compound  symmetry  case  functional  result
Cs₃RbF₈  Immm  -  HSE06  density of states within about 0.4 eV of the Fermi level 0.508 states/eV per atom; energy of mixing from CsF2 and RbF2 in the I4/mmm structure 3.798 meV/atom
La₂AuGe  P4/mmm  neutral interstitial Au, 32-atom supercell  optPBE-vdW  density of states within about 0.4 eV of the Fermi level 0.813 states/eV per atom
Ba₄PdCuZn₂  P6̄m2  -  r2SCAN  density of states within about 0.4 eV of the Fermi level 0.853 states/eV per atom
Pb₇Ga₂  P3̄1m  -  LAK  density of states within about 0.4 eV of the Fermi level 0.498 states/eV per atom